With r²SCAN+rVV10, we obtain for the reaction BuPO3H2 → O2P(OH)Bu* + H* (by O-H scission; BuPO3H2 = butylphosphonic acid) on amorphous Al2O3 with 7.2 OH/nm² (surface cell area 1.11 nm²) (remark: one patch of a glass that a learned potential made; other bonds change too; the slab has a lower form) an atoms-in-molecules (AIM) charge of the reacting Al atom at the transition state of 2.61 e and an atoms-in-molecules (AIM) charge of the reacting H atom at the transition state of 0.64 e. Calculations on the gas-phase dissociative electron attachment e⁻ + AlMe2I → AlMe2 + I⁻ with B2GP-PLYP-D3(BJ)//ωB97X-D3(BJ) (remark: not checked against measurements) yield a thermodynamic threshold energy at 0 K of 0.85 eV.